Calculated properties

CdTe (cadmium telluride), thin (110)-oriented layer, thickness ~12 Å, S replacing the outermost Te atoms by GGA-PBEsol => CBM depth below vacuum 4.70 eV
hexagonal PrZn3Si2 (P6/mmm) by GGA-PBEsol => volume per atom 16.9 A^3/atom
rhombohedral ordered Si0.5Ge0.375Sn0.125 (R3m), neutral Sn self-interstitial (Sn_i), 32-atom supercell, referenced to the pure elements by GGA-PBE => formation energy E_f 3.40 eV
CaF2-type nickel disilicide, (111)-oriented surface, 15.6 Å slab by LDA (remark: doubtful: it includes the strain energy of another functional's geometry) => specific surface energy 1.29 J m⁻²
NaCl (sodium chloride), (001)-oriented surface, 8.4 Å slab by r²SCAN => ionization potential (IP) 7.04 eV; vs experiment: NaCl (Fm-3m): ionisation energy = 8.54 eV (photoelectric threshold)
tetragonal NaAgO (I4/mmm), (110)-oriented surface, 13.2 Å slab by PBE+D3 (remark: doubtful: it includes the strain energy of another functional's geometry) => specific surface energy 0.59 J m⁻²
wurtzite-derived zinc silicon nitride by HSE06@PBE => calculated Eg (direct) 4.973 eV
Pt2Si (P-62m), (10-10) surface, 11.2 Å film by PET-OMAD-S (machine-learned potential) => specific surface energy 1.74 J m⁻²